| compound | space group | theory | conduction-band effective mass [m0] |
|---|---|---|---|
| Rb2TeCl4I2 | I4/m | DFT (PBEsol) | 0.56 |
| Na₂YAgBr₆ | R3, No. 146 | r2SCAN meta-GGA | 0.57 |
| NaBrCl₂ | R-3m, No. 166 | DFT-LDA | 0.74 |
| FrKBr₂ | R-3m, No. 166 | vdW-DF2 | 0.35 |